compound	space group	system	theory	result
double perovskite AlLiNa2H6	-	-	r²SCAN	shear modulus G 31.2 GPa; elastic modulus (E) 73 GPa
AgBr2	P-1, triclinic	-	HSEsol	calculated band gap 1.68 eV
CoBa3N3	P6_3/m, hexagonal	double counting: fixed, kelvin: 600	PBEsol+DMFT at 600 K with a fixed double counting, paramagnetic	gap in the paramagnetic DMFT spectral function 0.0 eV; correlation-induced mass enhancement calculated with DMFT 2.7; electronic specific heat coefficient γ per formula unit from dynamical mean-field theory 49.5 mJ/(mol K²); largest persistent on-site moment along one axis in the paramagnetic DMFT solution 1.3 Bohr magnetons; largest unscreened (instantaneous) local moment along one axis within DMFT 1.82 Bohr magnetons
CrFeNa2S4	P2/m, monoclinic	-	r²SCAN	E_hull (compound itself excluded from the hull) 44 meV atom⁻¹
β-hafnium nitride bromide	-	-	r²SCAN	calculated band gap 2.20 eV
K2RuO4	P-62m	-	r²SCAN	maximum magnetic moment on an individual atom 0.81 Bohr magnetons; saturation magnetisation μ_0M_s 0.00 T; ferromagnetic stabilization energy relative to the lowest competing magnetic order -79 meV per magnetic atom
NiYLiSi	F-43m, cubic	-	r²SCAN	ρ 5.07 g/cm3; E_hull (compound itself excluded from the hull) 90 meV atom⁻¹; cohesive energy of the solid 4.29 eV atom⁻¹
CuYAs	Pnma, orthorhombic	-	r²SCAN	net spin moment 0.00 Bohr magnetons per atom
PrKGeSe4	P2_1, monoclinic	-	r²SCAN	ρ 4.46 g/cm3; E_hull (compound itself excluded from the hull) -29 meV atom⁻¹
Ba2Mn3As4	P21/m	-	r²SCAN	volume 24.6 A^3/atom
IrNb6Si	C2, monoclinic	-	r²SCAN	enthalpy of formation -0.33 eV atom⁻¹
VGdN2S	Cmcm, orthorhombic	-	GGA-PBE	volume 14.0 A^3/atom
MoLiF4	I4_1md, tetragonal	-	r2SCAN+U	enthalpy of formation -2.92 eV atom⁻¹
CuBi2CsS4	Cmc2_1, orthorhombic	-	r2SCAN+rVV10	calculated band gap 0.70 eV
TaCsS3	P6_3/mmc, hexagonal	-	HSEsol	net spin moment 0.00 Bohr magnetons per atom
V2CrSi	P42/mmc	-	GGA-PBE	shear modulus G 128 GPa; elastic modulus (E) 320 GPa
AuPtSe3	P2/m, monoclinic	-	HSE	calculated E_g (direct) 1.44 eV
V3SiB4	R-3m, rhombohedral	-	r²SCAN	ρ 4.94 g/cm3; E_hull (compound itself excluded from the hull) 122 meV atom⁻¹; cohesive energy of the solid 6.07 eV atom⁻¹; N(E_F) 0.41 per eV per atom
Cr2RbOF5	I4_1md, tetragonal	-	r2SCAN+U	maximum magnetic moment on an individual atom 2.26 Bohr magnetons; saturation magnetisation μ_0M_s 0.00 T; ferromagnetic stabilization energy relative to the lowest competing magnetic order -13 meV per magnetic atom
RbBi3O4Cl2	Amm2	-	r²SCAN	enthalpy of formation -1.51 eV atom⁻¹
FeRb2I3Br	P2, monoclinic	-	r2SCAN+U	enthalpy of formation -1.25 eV atom⁻¹
Na2MgSiS4	Pc	-	r2SCAN+rVV10	enthalpy of formation -1.28 eV atom⁻¹
ThRaF6	R-3, rhombohedral	-	r2SCAN+rVV10	ρ 7.56 g/cm3; E_hull (compound itself excluded from the hull) 17 meV atom⁻¹; cohesive energy of the solid 5.97 eV atom⁻¹
SnGeSeS	R3m, rhombohedral	-	r²SCAN	calculated E_g (direct) 0.97 eV